Calculated properties

When Ca₃AlO (calcium aluminum oxide) [Pm-3m] is calculated with DFT (PBEsol), the elastic shear modulus is 22 GPa and the Young's modulus (Y) is 58 GPa.
When CaGaC₃ (calcium gallium carbide) [P6₃/mmc] is calculated with r2SCAN meta-GGA, the elastic shear modulus is 83 GPa and the Young's modulus (Y) is 201 GPa.
We ran r2SCAN meta-GGA on Rb₃PO₄ (trirubidium phosphate) [Pnma] and found that its elastic shear modulus is 17 GPa and its Young's modulus (Y) is 45 GPa.
We ran r2SCAN meta-GGA on Ta2V3Ge [R-3m] and found that its elastic shear modulus is 84 GPa and its Young's modulus (Y) is 222 GPa.
When Sn₄Ag₃KGe₃Si₃As₁₂ [R3] is calculated with r²SCAN+rVV10, the elastic shear modulus is 24 GPa and the Young's modulus (Y) is 61 GPa.
We ran r2SCAN meta-GGA on Nb2MoGe2 [P4/mbm] and found that its elastic shear modulus is 105 GPa and its Young's modulus (Y) is 267 GPa.
When Zr2(BO4)(AsO4) [I-4m2] is calculated with r2SCAN meta-GGA, the elastic shear modulus is 94 GPa and the Young's modulus (Y) is 245 GPa.
We ran r²SCAN+rVV10 on SnBi [Fm-3m] and found that its elastic shear modulus is 25 GPa and its Young's modulus (Y) is 64 GPa.
We ran r²SCAN+rVV10 on Cs₃Ag₂GaS₄ (cesium silver gallium sulfide) [P2₁/c] and found that its elastic shear modulus is 7 GPa and its Young's modulus (Y) is 18 GPa.
When Mg3CdSe4 [P-43m] is calculated with r²SCAN+rVV10, the elastic shear modulus is 16 GPa and the Young's modulus (Y) is 44 GPa.
We ran r²SCAN+rVV10 on zavaritskite (bismuth oxide fluoride) and found that its elastic shear modulus is 35 GPa and its Young's modulus (Y) is 94 GPa.
We ran r2SCAN meta-GGA on Sn₂Zn₄SeS₃Cl₈ [P2/c] and found that its elastic shear modulus is 9 GPa and its Young's modulus (Y) is 23 GPa.